First-principles data

| Formula | Symmetry | Case | Method | Formation energy per atom [eV/atom] |
|---|---|---|---|---|
| Cu0.375Ag0.625AlS2 | I-42d | random alloy | DFT-r2SCAN | -0.9 |
| Hf0.1Zr0.9O2 | Pbca | random alloy | DFT-r2SCAN | -3.7 |
| HfZr2Se6 | P-31m | - | r2SCAN+rVV10 | -1.6 |
| cubic Co5NiS8 | F-43m | - | DFT-r2SCAN | -0.5 |
| tetragonal InMgLa14 | P4/mmm | - | DFT-r2SCAN | -0.1 |
| orthorhombic CrCe2N3 | Immm | - | DFT-r2SCAN | -1.5 |
| orthorhombic Mn2Ca4O7 | Cmce | - | r2SCAN+U | -2.8 |
| orthorhombic TlH2SI | Pmma | - | r2SCAN+rVV10 | -0.3 |